formula	symmetry	theory	remark	E$_{form}$ [eV atom⁻¹]
Ge1 Ta1 V1	Imma, orthorhombic	rVV10	doubtful: it includes the strain energy of another functional's geometry	-0.16
Mg1 Se2 Te4 Zn5	P3m1, trigonal	r2SCAN	-	-0.73